Computed values

[AM05] RbSrAu10 (P6/mmm) (remark: doubtful: it includes the strain energy of another functional's geometry): energy of mixing from RbAu5 and SrAu5 in the P6/mmm structure = 7.086 meV/atom